Simulation summary

r2SCAN on r2SCAN+rVV10 geometries predicts that a surface Zr atom (bonded to 6 O; 0.9 Å below the adsorbate-free surface's top heavy atom) beside reacted SiMe3Cl (split into C3H9Si (on O) and Cl (on Zr)) on bare monoclinic ZrO2(001) (coverage 0.93 per nm²) (remark: the surface is metastable, as it has a lower form; other products may be lower) has a ground-state q_Bader(Zr) of 2.64 e and a QTAIM charge of Zr in the presence of the core hole, including the hole's charge of 2.69 e.